Simulation summary

[r2SCAN+D3(BJ)] Ti3Se2 (space group I4/mmm), sheet, 1 layer: work function = 4.27 eV
[r2SCAN+SOC] indium tin antimonide (InSnSb) (space group R3m, rhombohedral), (11-20) slab, slab thickness = 4.2 Å: work function = 4.54 eV
[DFT-r2SCAN] Ni-Au-Zn compound NiAu2Zn3, (101)-cut slab, approximately 9 Å thick, indexed in the ordered unit cell, with Ag on the outermost Au sites: work function = 4.11 eV
[DFT-PBEsol] ordered GeS0.25Se0.75, substitutional gallium on the germanium site (Ga_Ge) (site 3 of 4) in a sheet, on 1 of 16 sublattice sites: work function = 4.37 eV
[DFT-PBEsol] Ta-Mo compound Ta3Mo4, (001)-cut slab, t_film ≈ 11 Å, surface ∥ parent {100}_cubic, outermost Mo → W: work function = 4.31 eV
[DFT-HSE06] Fe-Co-Pt compound FeCo4Pt (space group P6/mmm, hexagonal), (10-10) slab, slab thickness = 13.8 Å (remark: doubtful: the cells may be in different spin or electronic states, so their differences needn't come from the stated change): work function = 4.17 eV
[HISS+SOC] Ta-W-Mo compound TaW2Mo (space group F-43m, cubic), (110) slab, slab thickness = 9.0 Å: work function = 4.85 eV
[DFT-HSE06] Sn2Si3C4Ge (space group Imm2, orthorhombic), (010) slab, slab thickness = 5.1 Å: work function = 5.17 eV
[r2SCAN+rVV10] niobium nickel germanide (Nb2NiGe2) (space group C2/m, monoclinic), (001) slab, slab thickness = 8.2 Å: work function = 4.15 eV
[r2SCAN+SOC] Hf3Si (space group Pm-3m), (111) surface, 9.7 Å film: work function = 4.17 eV
[r2SCAN+SOC] RuPtP (space group F-43m), (110) surface, 3.9 Å film: work function = 5.06 eV
[DFT-PBEsol] V8Ni (space group I4/mmm), (100) surface, 4.3 Å film (remark: doubtful: the cells may be in different spin or electronic states, so their differences needn't come from the stated change): work function = 3.82 eV
[rev-vdW-DF2] Hf-Nb-Sn compound HfNbSn (space group I4/mmm, tetragonal), (001) slab, slab thickness = 22.7 Å: work function = 3.99 eV
[DFT-PBEsol] IrPdZnSn (space group I-4m2), (100) surface, 10.3 Å film: work function = 4.63 eV
[r2SCAN+SOC] La-Y-Ag-Cu compound LaYAgCu (space group P4mm, tetragonal), (110) slab, slab thickness = 10.0 Å: work function = 2.97 eV
[mBEEF] Mn-Ir-Co compound MnIr2Co (space group I-4m2, tetragonal), (100) slab, slab thickness = 7.3 Å (remark: doubtful): work function = 4.91 eV